{"compound": "Os", "space_group": "No. 194", "system": "H hopping between interstitial positions, H at the maximum of the energy profile for [001] diffusion, neighboring 3 Os", "method": "DFT-r2SCAN", "vibrational energy ħω of H in the fixed host (lower of two modes across the path) [meV]": 238, "vibrational energy ħω of H in the fixed host (higher of two modes across the path) [meV]": 238}